First-principles data

[MnO₂(OH)₂] species in an aqueous medium, tetrahedral, doublet by ωB97M-V/SMD//B3LYP-D4 with no outer waters => q_IAO(Mn) 1.60 e, average intrinsic atomic orbital (IAO) charge per OH ligand -0.33 e, mean q_IAO per oxo ligand -0.47 e, IAO charge on the most positive H 0.430 e, integrated spin density on Mn 1.16
monocation [Mn(C₆H₄N₃)(H₂O)₅]⁺ in water solution, octahedral, sextet, ligand bound by 1 ring N; ligand, in any protonation state: benzotriazole by ωB97M-V/SMD//B3LYP-D4 with no outer waters (remark: a structure keeps a stray imaginary mode) => q_IAO(Mn) 1.46 e, intrinsic atomic orbital charge on the benzotriazole ligand -0.74 e, average IAO charge per water ligand 0.06 e, IAO charge on the most positive H 0.436 e, integrated spin density on Mn 4.80
[Mn(NH₃)(H₂O)₅]³⁺(aq), oct., mult. = 5 by ωB97M-V/SMD//B3LYP-D4 with no outer waters => q_IAO(Mn) 1.76 e, intrinsic atomic orbital charge on the ammonia ligand 0.39 e, average IAO charge per water ligand 0.17 e, IAO charge on the most positive H 0.464 e, integrated spin density on Mn 3.94
[Mn(NO₃)(OH)(H₂O)₄] species in an aqueous medium, octahedral, sextet, ligand bound by 1 O; ligand, in any protonation state: nitrate by ωB97M-V/SMD//B3LYP-D4 with no outer waters => q_IAO(Mn) 1.43 e, NO₃ ligand group charge from intrinsic atomic orbital analysis -0.86 e, IAO charge on the hydroxide ligand -0.80 e, average IAO charge per water ligand 0.06 e, IAO charge on the most positive H 0.431 e, integrated spin density on Mn 4.79
[Mn(NH₃)₄(H₂O)₂]³⁺(aq), oct., mult. = 5 by ωB97M-V/SMD//B3LYP-D4 with no outer waters => q_IAO(Mn) 1.67 e, average ammine ligand charge (IAO) 0.28 e, average IAO charge per water ligand 0.09 e, IAO charge on the most positive H 0.439 e, integrated spin density on Mn 4.03
[Mn(NH₃)(H₂O)₆]2+ in water, pentagonal bipyramidal, sextet by ωB97M-V/SMD//B3LYP-D4 with no outer waters => q_IAO(Mn) 1.47 e, intrinsic atomic orbital charge on the ammonia ligand 0.13 e, average IAO charge per water ligand 0.07 e, IAO charge on the most positive H 0.434 e, integrated spin density on Mn 4.82
monocation [Mn(NH₃)(OH)(H₂O)₄]⁺ in water solution, geometry: octahedral, multiplicity: 6 by ωB97M-V/SMD//B3LYP-D4 with no outer waters => q_IAO(Mn) 1.43 e, intrinsic atomic orbital charge on the ammonia ligand 0.11 e, IAO charge on the hydroxide ligand -0.81 e, average IAO charge per water ligand 0.07 e, IAO charge on the most positive H 0.428 e, integrated spin density on Mn 4.79
monocation [MnCl(OH)(H₂O)₄]⁺ in water solution, oct., mult. = 5 by ωB97M-V/SMD//B3LYP-D4 with no outer waters => q_IAO(Mn) 1.63 e, intrinsic atomic orbital (IAO) partial charge of the Cl ligand -0.64 e, IAO charge on the hydroxide ligand -0.48 e, average IAO charge per water ligand 0.12 e, IAO charge on the most positive H 0.439 e, integrated spin density on Mn 3.89
[Mn(NH₃)₂(H₂O)₄]³⁺(aq), oct., mult. = 5 by ωB97M-V/SMD//B3LYP-D4 with no outer waters => q_IAO(Mn) 1.72 e, average ammine ligand charge (IAO) 0.33 e, average IAO charge per water ligand 0.15 e, IAO charge on the most positive H 0.460 e, integrated spin density on Mn 3.98
[MnCl₃(H₂O)₃] species in an aqueous medium, oct., mult. = 5 by ωB97M-V/SMD//B3LYP-D4 with no outer waters => q_IAO(Mn) 1.48 e, ⟨q_IAO⟩ of the Cl ligands -0.59 e, average IAO charge per water ligand 0.09 e, IAO charge on the most positive H 0.439 e, integrated spin density on Mn 4.02
[MnF(OH)(H₂O)₄] species in an aqueous medium, geometry: octahedral, multiplicity: 6 by ωB97M-V/SMD//B3LYP-D4 with no outer waters => q_IAO(Mn) 1.43 e, intrinsic atomic orbital (IAO) partial charge of the F ligand -0.85 e, average IAO charge per water ligand 0.06 e, IAO charge on the hydroxide ligand -0.82 e, IAO charge on the most positive H 0.425 e, integrated spin density on Mn 4.79
[Mn(NH₂OH)(H₂O)₅]2+ in water, octahedral, sextet, ligand bound by 1 O on N, protonated at amine N; ligand, in any protonation state: hydroxylamine by ωB97M-V/SMD//B3LYP-D4 with no outer waters => q_IAO(Mn) 1.46 e, NH₂OH ligand group charge from intrinsic atomic orbital analysis 0.11 e, average IAO charge per water ligand 0.09 e, IAO charge on the most positive H 0.436 e, integrated spin density on Mn 4.80
[MnO₄]²⁻ dianion in the aqueous phase, tetrahedral, doublet by ωB97M-V/SMD//B3LYP-D4 with no outer waters => q_IAO(Mn) 1.52 e, mean q_IAO per oxo ligand -0.88 e, integrated spin density on Mn 0.93
[MnF₆]³⁻ in aqueous solution, oct., mult. = 5 by ωB97M-V/SMD//B3LYP-D4 with no outer waters => q_IAO(Mn) 1.79 e, ⟨q_IAO⟩ of the F ligands -0.80 e, integrated spin density on Mn 3.79
[Mn(OH)(H₂O)₅]2+ in water, oct., mult. = 5 by ωB97M-V/SMD//B3LYP-D4 with no outer waters => q_IAO(Mn) 1.71 e, IAO charge on the hydroxide ligand -0.42 e, average IAO charge per water ligand 0.14 e, IAO charge on the most positive H 0.454 e, integrated spin density on Mn 3.88
aqueous [MnF(H2O)5]⁺, octahedral, sextet by ωB97M-V/SMD//B3LYP-D4 with no outer waters => q_IAO(Mn) 1.46 e, intrinsic atomic orbital (IAO) partial charge of the F ligand -0.84 e, average IAO charge per water ligand 0.07 e, IAO charge on the most positive H 0.431 e, integrated spin density on Mn 4.79